First-principles data

gaseous Mg(OiPr)2, name: diisopropoxomagnesium by ωB97M-V//ωB97X-D3(BJ) -> Mg 3s character of the added electron's orbital in the geometry-optimised anion 62 %, O 2s character of the added electron's orbital in the geometry-optimised anion 5 %, proportion of the added electron's orbital lying outside the occupied shells of the free atoms at the optimized anion geometry 29 %, r_rms (added-electron orbital, anion at its optimized geometry) 2.4 Å